DFT results

Calculations on a 2D sheet of SnSSe (in the PtSSe lattice) with HSE06 hybrid DFT (remark: doubtful) yield an electron affinity χ of 4.99 eV.

With PET-OMat-S (machine-learned potential), we obtain for tetragonal V2CN (#123) a lowest zone-centre optic mode frequency (negative when imaginary) of 93.32 cm^-1.

Calculations on HfZrO4 (R-3m) with LDA+SOC yield a theoretical electronic band gap of 3.33 eV.

Calculations on La2TiRuO6 (P4/mmm) with r2SCAN meta-GGA yield a density of states within about 0.2 eV of the Fermi energy of 0.219 states/eV per atom.

Calculations on cubic BaTiO3 (Pm-3m) with r2SCAN+rVV10 yield a bulk modulus B_0 of 186 GPa. In the lab, it shows a bulk modulus of 200 GPa (cubic perovskite).

Calculations on a 2D sheet of Sc2Se2Te with DFT (PBEsol) (remark: doubtful) yield an electron affinity χ of 5.04 eV.

With r2SCAN+rVV10, we obtain for trigonal AlBNAs (#156) a formation enthalpy of -0.35 eV per atom.

With PBE+U, we obtain for monoclinic samarium nickel platinum oxide (Sm2NiPtO6) (#14) a lattice constant a of 5.410 Å, a b of 5.794 Å, a cell length c of 9.460 Å and a lattice angle β of the conventional cell of 124.8 deg.